formula	space group	system	method	ballistic conductance per area (across the (0001) plane) [×10¹⁵ S/m²]	ballistic conductance per area (across the (10-10) plane) [×10¹⁵ S/m²]	ballistic conductance per area (across the (11-20) plane) [×10¹⁵ S/m²]	ballistic conductance per area (across the (10-11) plane) [×10¹⁵ S/m²]
HfRuSi	P-62m	r2SCAN structure	LAK	0.821	0.211	0.208	0.714